AgZn2GaO4 (#10), +1.2% uniaxial strain along [001] | DFT (PBEsol) | calculated direct band gap: 0.852 eV
Ag2Pb (#225), on the lattice of Mg2Pb | DFT-LDA | calculated Eg: 0.00 eV
calcite-type GaBO3 (R-3c), +2.4% biaxial strain in the (0001) plane | r2SCAN meta-GGA (remark: doubtful: two programs disagree under PBEsol) | strain energy Es: 15.51 meV/atom
Sc2InGaO6 (#8) | MACE-MPA-0 (machine-learned potential) | average volume per atom: 12.5 Å3/atom
MgPbGe2N4 (#8) | DFT (PBEsol) | calculated Eg: 1.17 eV
MoIr2B4 (#71) | LAK | DOS within ~0.2 eV of EF: 0.242 states/eV per atom
Ga7AlN8 (#8) | DFT (PBE) | shortest bond length from N to its first coordination sphere: 1.907 angstrom | first-shell N bond distance (max.): 1.981 angstrom
PdTe2 (palladium ditelluride), isolated sheet, +2% biaxial strain in its plane | HSE06@PBE | calculated Eg: 1.72 eV
CuBiTe2 (#166), at 3 GPa | r2SCAN meta-GGA | DOS within ~0.2 eV of EF: 0.271 states/eV per atom | avg. Fermi velocity vF: 6.785 10⁵ m/s
PbGe (#194) | PW91 | average volume per atom: 27.3 Å3/atom
spinel Ni3O4 | DFT (PBE) | theoretical density: 5.925 g/cm^3 | nearest-neighbor distance averaged over all atoms: 1.921 angstrom | a: 8.135 angstrom | mean radius of the first coordination shell around the nickel site: 1.941 angstrom
MnPd6Ni5 (P4/mmm) | PET-OMat-S (machine-learned potential) | E_form: -0.02 eV atom⁻¹